Relaxed structures from a DFT study of Au on Ga's site at the As core of the Lomer edge dislocation in GaAs (F-43m)

They can include metastable forms and reference structures, such as a clean host or a free molecule. Learned potentials proposed many of the starting structures, and made any amorphous part.

The defect in the dipole's cell (As280AuGa279, charge -1), relaxed in r2SCAN:
560
Lattice="19.9079 -20.1493 -2.0116 19.9108 20.1493 1.9971 0 0 16.0337" pbc="T T T"
Ga 19.953 -17.994 -0.011
As 22.053 -16.559 -0.01
As 18.102 -16.468 0.003
Ga 24.441 -12.283 -0.01
Ga 20.454 -12.241 -0.008
Ga 16.549 -12.146 -0.009
Ga 12.633 -11.985 -0.011
As 26.517 -10.885 -0.01
As 18.535 -10.754 -0.008
As 22.465 -10.806 -0.01
As 10.616 -10.673 -0.005
As 14.639 -10.677 -0.008
Ga 8.624 -6.674 -0.002
Ga 12.602 -6.675 -0.007
Ga 16.509 -6.564 -0.008
Ga 20.383 -6.475 -0.009
Ga 24.401 -6.459 -0.01
Ga 28.498 -6.366 -0.011
Ga 32.577 -6.37 -0.011
As 10.613 -5.366 -0.004
As 6.717 -5.225 -0.002
As 14.51 -5.226 -0.006
As 18.365 -5.037 -0.008
As 22.331 -5.025 -0.008
As 26.376 -4.968 -0.01
As 34.677 -4.967 -0.012
As 30.534 -4.846 -0.011
Ga 9.399 -1.244 -0.005
Ga 11.833 -1.246 -0.002
Ga 5.556 -0.824 -0.002
Ga 15.679 -0.824 -0.006
Ga 1.554 -0.734 -0.001
Ga 19.694 -0.741 -0.007
Ga 23.73 -0.691 -0.008
Ga 37.337 -0.677 -0.014
Ga 27.848 -0.578 -0.009
Au 33.622 -0.642 -0.004
Ga 32.235 2.62 1.866
As 19.536 -19.399 1.989
Ga 18.309 -15.076 2.005
Ga 22.263 -15.139 1.995
As 20.343 -13.656 2.001
As 24.352 -13.738 1.994
As 16.467 -13.524 1.993
Ga 18.541 -9.361 1.996
Ga 22.47 -9.361 1.995
Ga 26.512 -9.392 1.993
Ga 10.615 -9.332 1.999
Ga 14.633 -9.333 1.995
As 8.603 -8.016 2.003
As 12.626 -8.016 1.998
As 16.585 -7.932 1.997
As 20.48 -7.899 1.996
As 24.476 -7.924 1.994
As 28.516 -7.877 1.992
Ga 10.613 -4.034 2
Ga 6.834 -3.863 2.003
Ga 14.392 -3.865 1.998
Ga 18.171 -3.625 1.996
Ga 22.147 -3.592 1.995
Ga 26.258 -3.501 1.99
Ga 34.758 -3.514 2.011
Ga 30.617 -3.36 2.018
As 8.787 -2.518 1.998
As 12.441 -2.52 2.004
As 5.11 -2.216 2.001
As 16.116 -2.216 1.999
As 20.057 -2.147 1.997
As 24.071 -2.114 1.993
As 36.956 -2.116 1.98
As 28.255 -2.017 1.983
As 32.804 -2.028 1.975
Ga 8.187 1.907 2.001
Ga 13.044 1.906 2.001
Ga 4.058 2.1 2.003
Ga 17.176 2.096 1.999
Ga 21.19 2.148 1.998
Ga 25.131 2.211 1.993
Ga 35.972 2.242 1.983
Ga 28.775 2.71 1.997
As 10.617 3.102 2.001
As 6.246 3.465 2
As 14.988 3.46 2.001
As 19.093 3.582 2
As 23.065 3.641 1.999
As 34.258 3.907 1.982
As 26.753 3.957 2.005
As 30.541 4.274 1.993
Ga 8.605 7.718 2.001
Ga 12.631 7.717 2.001
Ga 16.702 7.863 2.001
Ga 20.693 7.899 2
Ga 24.586 8.013 1.998
Ga 28.508 8.171 1.995
As 10.618 9.239 2.001
As 14.626 9.261 2
As 18.681 9.333 2
As 22.6 9.4 1.998
As 26.5 9.474 1.998
Ga 24.628 13.587 1.997
Ga 16.736 13.691 2
Ga 20.75 13.679 1.999
As 18.804 15.126 1.998
As 22.771 15.112 1.997
Ga 19.934 -18.005 3.995
As 22.036 -16.566 3.997
As 18.062 -16.508 3.995
Ga 24.439 -12.284 3.998
Ga 20.452 -12.242 4.004
Ga 16.545 -12.147 3.996
Ga 12.634 -11.98 4.002
As 26.515 -10.887 3.997
As 18.533 -10.755 3.999
As 22.464 -10.806 4
As 10.616 -10.671 4.005
As 14.64 -10.674 4.001
Ga 8.625 -6.674 4.007
Ga 12.602 -6.674 4.002
Ga 16.508 -6.564 4
Ga 20.381 -6.475 4
Ga 24.397 -6.46 3.997
Ga 28.48 -6.387 4.005
Ga 32.577 -6.388 4.006
As 10.614 -5.366 4.005
As 6.718 -5.225 4.006
As 14.51 -5.225 4.003
As 18.365 -5.037 4.001
As 22.329 -5.026 4
As 26.371 -4.97 3.993
As 34.69 -5.002 4.004
As 30.518 -4.881 4.004
Ga 9.395 -1.242 4.003
Ga 11.83 -1.243 4.006
Ga 5.541 -0.823 4.005
Ga 15.681 -0.824 4.003
Ga 1.518 -0.739 4.002
Ga 19.7 -0.742 4.001
Ga 23.744 -0.695 3.996
Ga 33.178 -0.674 3.971
Ga 37.286 -0.698 3.977
Ga 27.845 -0.621 3.983
As 7.744 0.523 4.003
As 13.482 0.522 4.005
As 3.667 0.694 4.004
As 17.558 0.692 4.003
As 21.592 0.747 4.001
As 25.633 0.822 3.997
As 35.402 0.823 3.968
As 29.294 1.353 3.988
As 31.782 1.352 3.962
Ga 10.617 4.631 4.005
Ga 6.407 4.909 4.005
Ga 14.826 4.905 4.005
Ga 18.879 5.006 4.004
Ga 22.847 5.054 4.002
Ga 26.67 5.319 4.007
Ga 34.361 5.286 3.975
Ga 30.53 5.572 3.989
As 8.584 6.209 4.005
As 12.65 6.208 4.005
As 16.79 6.406 4.005
As 20.809 6.475 4.004
As 24.655 6.643 4.006
As 28.519 6.839 4
As 32.537 6.841 3.996
Ga 10.62 10.748 4.006
Ga 14.634 10.756 4.005
Ga 18.673 10.782 4.003
Ga 22.596 10.793 4.003
Ga 26.505 10.819 4.002
As 16.669 12.218 4.003
As 24.553 12.218 4.002
As 12.628 12.269 4.004
As 20.657 12.251 4.002
Ga 22.963 16.527 4.001
Ga 18.974 16.566 4.001
As 21.078 18.004 3.996
As 19.534 -19.402 6.004
Ga 18.287 -15.101 6.003
Ga 22.255 -15.144 6.001
As 20.327 -13.671 6.002
As 24.346 -13.742 6
As 16.473 -13.518 6.004
Ga 18.538 -9.363 6.004
Ga 22.47 -9.359 6.002
Ga 26.507 -9.4 6.004
Ga 10.615 -9.33 6.009
Ga 14.634 -9.33 6.005
As 8.603 -8.015 6.011
As 12.626 -8.015 6.007
As 16.585 -7.93 6.005
As 20.478 -7.9 6.004
As 24.476 -7.923 6.001
As 28.51 -7.89 6.005
Ga 10.612 -4.033 6.009
Ga 6.833 -3.863 6.011
Ga 14.391 -3.864 6.007
Ga 18.17 -3.625 6.005
Ga 22.146 -3.593 6.003
Ga 26.244 -3.517 6
Ga 34.802 -3.533 5.997
Ga 30.542 -3.382 6.003
As 8.785 -2.518 6.007
As 12.439 -2.519 6.011
As 5.107 -2.216 6.01
As 16.116 -2.215 6.007
As 20.057 -2.147 6.005
As 24.072 -2.115 6.003
As 36.966 -2.116 5.992
As 28.239 -2.021 5.998
As 32.808 -2.03 6.012
Ga 8.179 1.905 6.008
Ga 13.044 1.905 6.009
Ga 4.045 2.096 6.009
Ga 17.18 2.095 6.007
Ga 21.197 2.145 6.005
Ga 25.139 2.204 6.002
Ga 35.908 2.19 5.976
Ga 28.801 2.679 5.993
Ga 32.26 2.667 5.978
As 10.614 3.1 6.009
As 6.237 3.462 6.007
As 14.991 3.459 6.009
As 19.099 3.58 6.007
As 23.074 3.638 6.006
As 26.776 3.936 6.003
As 34.278 3.932 5.994
As 30.534 4.279 5.998
Ga 8.603 7.716 6.009
Ga 12.631 7.714 6.009
Ga 16.703 7.861 6.009
Ga 20.694 7.898 6.008
Ga 24.586 8.015 6.01
Ga 28.509 8.171 6.003
As 10.617 9.236 6.008
As 14.627 9.258 6.008
As 18.682 9.332 6.008
As 22.6 9.401 6.008
As 26.501 9.474 6.006
Ga 24.629 13.588 6.006
Ga 16.751 13.668 6.017
Ga 20.753 13.677 6.006
As 18.807 15.122 6.004
As 22.772 15.112 6.005
Ga 19.934 -18.005 8.012
As 22.036 -16.566 8.006
As 18.062 -16.507 8.01
Ga 24.436 -12.288 8.004
Ga 20.452 -12.242 8.001
Ga 16.545 -12.148 8.012
Ga 12.634 -11.98 8.011
As 26.512 -10.893 8.005
As 18.533 -10.756 8.008
As 22.463 -10.806 8.003
As 10.616 -10.671 8.012
As 14.64 -10.674 8.008
Ga 8.624 -6.674 8.016
Ga 12.602 -6.674 8.011
Ga 16.508 -6.564 8.01
Ga 20.381 -6.475 8.007
Ga 24.394 -6.464 8.007
Ga 28.475 -6.389 8.006
Ga 32.577 -6.391 8.006
As 10.613 -5.365 8.013
As 6.716 -5.224 8.015
As 14.51 -5.225 8.011
As 18.365 -5.036 8.009
As 22.329 -5.026 8.008
As 26.369 -4.973 8.007
As 34.684 -4.985 8.005
As 30.521 -4.873 8.006
Ga 9.394 -1.242 8.012
Ga 11.83 -1.243 8.014
Ga 5.538 -0.824 8.015
Ga 15.682 -0.824 8.011
Ga 1.517 -0.742 8.016
Ga 19.702 -0.742 8.01
Ga 23.744 -0.698 8.009
Ga 37.292 -0.704 8.002
Ga 27.841 -0.625 8.007
Ga 33.212 -0.635 8.005
As 7.741 0.522 8.012
As 13.483 0.522 8.014
As 3.663 0.693 8.014
As 17.559 0.692 8.011
As 21.594 0.746 8.01
As 25.634 0.82 8.009
As 35.411 0.824 8.001
As 29.288 1.351 8.006
As 31.775 1.351 8.005
Ga 10.615 4.629 8.013
Ga 6.402 4.906 8.012
Ga 14.827 4.903 8.013
Ga 18.883 5.004 8.012
Ga 22.853 5.051 8.01
Ga 26.683 5.304 8.007
Ga 34.371 5.296 8.003
Ga 30.531 5.57 8.005
As 8.581 6.206 8.012
As 12.649 6.205 8.012
As 16.793 6.403 8.012
As 20.814 6.472 8.011
As 24.666 6.633 8.009
As 28.521 6.838 8.007
As 32.538 6.838 8.004
Ga 10.617 10.738 8.016
Ga 14.636 10.746 8.015
Ga 18.679 10.773 8.016
Ga 22.595 10.795 8.011
Ga 26.506 10.82 8.01
As 16.674 12.205 8.018
As 24.554 12.219 8.01
As 12.627 12.256 8.016
As 20.656 12.252 8.011
Ga 22.961 16.527 8.009
Ga 18.983 16.556 8.007
As 21.074 18.004 8.006
As 19.537 -19.399 10.018
Ga 18.309 -15.075 10.001
Ga 22.263 -15.14 10.009
As 20.343 -13.656 10.003
As 24.351 -13.739 10.009
As 16.467 -13.523 10.015
Ga 18.54 -9.362 10.012
Ga 22.469 -9.362 10.009
Ga 26.506 -9.4 10.008
Ga 10.615 -9.332 10.018
Ga 14.633 -9.333 10.014
As 8.603 -8.017 10.019
As 12.626 -8.016 10.015
As 16.585 -7.933 10.013
As 20.479 -7.899 10.012
As 24.475 -7.925 10.011
As 28.51 -7.89 10.008
Ga 10.612 -4.033 10.018
Ga 6.833 -3.863 10.02
Ga 14.391 -3.864 10.015
Ga 18.171 -3.625 10.014
Ga 22.146 -3.594 10.013
Ga 26.244 -3.517 10.014
Ga 34.803 -3.532 10.012
Ga 30.543 -3.38 10.009
As 8.785 -2.518 10.015
As 12.439 -2.519 10.02
As 5.107 -2.216 10.019
As 16.117 -2.215 10.016
As 20.058 -2.147 10.015
As 24.072 -2.115 10.015
As 36.966 -2.116 10.013
As 28.239 -2.021 10.016
As 32.809 -2.029 9.998
Ga 8.179 1.905 10.017
Ga 13.045 1.905 10.018
Ga 4.045 2.096 10.019
Ga 17.18 2.095 10.015
Ga 21.198 2.145 10.015
Ga 25.139 2.204 10.017
Ga 35.908 2.19 10.026
Ga 28.801 2.679 10.018
Ga 32.26 2.667 10.032
As 10.614 3.1 10.017
As 6.237 3.462 10.016
As 14.991 3.459 10.018
As 19.099 3.58 10.017
As 23.074 3.638 10.016
As 26.776 3.936 10.012
As 34.278 3.933 10.012
As 30.533 4.279 10.013
Ga 8.601 7.712 10.017
Ga 12.631 7.71 10.017
Ga 16.705 7.857 10.017
Ga 20.698 7.893 10.015
Ga 24.587 8.014 10.009
Ga 28.51 8.17 10.011
As 10.615 9.23 10.017
As 14.628 9.252 10.017
As 18.686 9.324 10.016
As 22.601 9.399 10.012
As 26.501 9.473 10.012
Ga 24.628 13.589 10.014
Ga 16.75 13.674 10.016
Ga 20.753 13.676 10.016
As 18.806 15.124 10.015
As 22.77 15.114 10.014
Ga 19.953 -17.994 12.019
As 22.052 -16.559 12.013
As 18.104 -16.467 12.002
Ga 24.441 -12.284 12.014
Ga 20.453 -12.241 12.013
Ga 16.549 -12.146 12.017
Ga 12.633 -11.985 12.025
As 26.516 -10.886 12.015
As 18.536 -10.754 12.016
As 22.465 -10.806 12.014
As 10.616 -10.673 12.021
As 14.639 -10.677 12.018
Ga 8.625 -6.675 12.024
Ga 12.602 -6.675 12.019
Ga 16.508 -6.564 12.017
Ga 20.382 -6.475 12.016
Ga 24.397 -6.461 12.016
Ga 28.48 -6.387 12.008
Ga 32.577 -6.388 12.006
As 10.613 -5.366 12.021
As 6.718 -5.225 12.023
As 14.51 -5.226 12.019
As 18.365 -5.037 12.018
As 22.329 -5.026 12.017
As 26.371 -4.97 12.02
As 34.69 -5.001 12.006
As 30.518 -4.879 12.009
Ga 9.395 -1.242 12.021
Ga 11.83 -1.243 12.023
Ga 5.541 -0.823 12.024
Ga 15.681 -0.824 12.02
Ga 1.519 -0.739 12.029
Ga 19.701 -0.742 12.019
Ga 23.744 -0.695 12.021
Ga 33.179 -0.674 12.04
Ga 37.286 -0.697 12.027
Ga 27.845 -0.621 12.032
As 7.744 0.523 12.021
As 13.482 0.522 12.023
As 3.667 0.694 12.024
As 17.558 0.692 12.02
As 21.592 0.747 12.02
As 25.633 0.822 12.022
As 35.403 0.824 12.035
As 29.294 1.353 12.023
As 31.783 1.352 12.048
Ga 10.617 4.629 12.021
Ga 6.406 4.907 12.02
Ga 14.826 4.904 12.022
Ga 18.88 5.005 12.02
Ga 22.848 5.053 12.02
Ga 26.67 5.319 12.008
Ga 34.361 5.286 12.031
Ga 30.53 5.572 12.022
As 8.583 6.207 12.022
As 12.65 6.205 12.022
As 16.791 6.404 12.022
As 20.81 6.474 12.021
As 24.656 6.642 12.012
As 28.519 6.839 12.014
As 32.537 6.841 12.012
Ga 10.617 10.738 12.019
Ga 14.636 10.746 12.019
Ga 18.679 10.773 12.018
Ga 22.597 10.792 12.018
Ga 26.505 10.818 12.017
As 16.675 12.205 12.016
As 20.658 12.25 12.019
As 24.554 12.218 12.017
As 12.627 12.257 12.019
Ga 22.961 16.527 12.019
Ga 18.983 16.556 12.022
As 21.074 18.004 12.02
As 19.586 -19.394 14.021
Ga 18.308 -15.075 14.02
Ga 22.266 -15.138 14.019
As 20.344 -13.657 14.019
As 24.355 -13.737 14.018
As 16.472 -13.518 14.021
Ga 18.541 -9.362 14.021
Ga 22.471 -9.361 14.019
Ga 26.513 -9.392 14.02
Ga 10.614 -9.332 14.025
Ga 14.634 -9.334 14.022
As 8.602 -8.016 14.028
As 12.626 -8.017 14.023
As 16.585 -7.932 14.022
As 20.48 -7.899 14.021
As 24.477 -7.924 14.02
As 28.517 -7.877 14.021
Ga 10.613 -4.034 14.025
Ga 6.835 -3.864 14.028
Ga 14.392 -3.865 14.023
Ga 18.171 -3.625 14.022
Ga 22.147 -3.592 14.021
Ga 26.258 -3.501 14.024
Ga 34.758 -3.513 13.998
Ga 30.621 -3.357 13.995
As 8.787 -2.518 14.024
As 12.441 -2.52 14.027
As 5.11 -2.216 14.028
As 16.116 -2.216 14.024
As 20.057 -2.147 14.023
As 24.071 -2.114 14.024
As 36.958 -2.116 14.025
As 28.255 -2.016 14.031
As 32.808 -2.022 14.04
Ga 8.186 1.907 14.025
Ga 13.044 1.905 14.026
Ga 4.058 2.1 14.026
Ga 17.176 2.096 14.024
Ga 21.191 2.148 14.023
Ga 25.131 2.21 14.027
Ga 35.974 2.244 14.019
Ga 28.775 2.711 14.014
As 10.617 3.101 14.026
As 6.246 3.464 14.025
As 14.989 3.46 14.027
As 19.094 3.582 14.025
As 23.066 3.641 14.024
As 34.258 3.908 14.024
As 26.753 3.957 14.01
As 30.541 4.274 14.018
Ga 8.604 7.716 14.026
Ga 12.631 7.714 14.026
Ga 16.703 7.861 14.025
Ga 20.693 7.898 14.025
Ga 24.587 8.013 14.021
Ga 28.507 8.171 14.019
As 10.617 9.236 14.027
As 14.627 9.258 14.026
As 18.681 9.332 14.026
As 22.6 9.399 14.023
As 26.499 9.474 14.021
Ga 24.629 13.587 14.022
Ga 16.752 13.669 14.016
Ga 20.754 13.676 14.024
As 18.807 15.121 14.025
As 22.772 15.112 14.022
Ga 32.236 2.619 14.143
As 7.753 0.524 16.029
As 13.482 0.522 16.031
As 3.691 0.697 16.031
As 17.554 0.693 16.028
As 21.582 0.748 16.027
As 25.613 0.822 16.026
As 35.556 0.913 16.017
As 31.718 1.153 16.022
As 29.241 1.414 16.022
Ga 10.617 4.631 16.03
Ga 6.409 4.909 16.03
Ga 14.826 4.905 16.03
Ga 18.878 5.006 16.029
Ga 22.846 5.055 16.028
Ga 26.674 5.314 16.024
Ga 34.375 5.283 16.02
Ga 30.52 5.567 16.022
As 8.585 6.21 16.03
As 12.65 6.208 16.031
As 16.79 6.406 16.031
As 20.808 6.476 16.029
As 24.658 6.639 16.026
As 28.516 6.842 16.024
As 32.536 6.829 16.021
Ga 10.62 10.748 16.03
Ga 14.634 10.756 16.029
Ga 18.673 10.782 16.03
Ga 22.595 10.793 16.027
Ga 26.505 10.818 16.026
As 16.669 12.218 16.031
As 24.553 12.218 16.026
As 12.628 12.269 16.031
As 20.657 12.251 16.028
Ga 22.963 16.526 16.026
Ga 18.975 16.565 16.028
As 21.078 18.004 16.029
